{"compound": "Y5ScAl4", "space_group": "P4/mmm, #123", "system": "neutral missing scandium atom (v(Sc)), relative to the pure elements, supercell of 40 atoms", "method": "vdW-DF2", "remark": "doubtful: it includes the strain energy of another functional's geometry", "defect formation enthalpy ΔHf [eV]": 1.21}